Simulation summary

The reaction Si-N + H2 → Si-H + H-N of one molecule with one Si-N bond in SiBCN glass (H atomic fraction 8%, model stoichiometry Si₂₈B₂₄N₅₄C₈H₁₀) (at one 1.77 Å bond picked as typical, with the attacked Si bonded to 4 N, and the leaving N to 1 B and 2 Si at angles of 110° and 130° to the bond, with the molecule beside it, before it reacts) was studied in r2SCAN+rVV10 (remark: the glass is a bond-switching model), where its leaving-group distance d(Si–N_lg) at the attacked Si equals 1.77 Å, its Si–H distance (attacked atom to the molecule's attacking atom) equals 4.95 Å, its attacking hydrogen–transferred hydrogen separation equals 0.75 Å and its N(leaving)–H(transferred) distance equals 3.86 Å.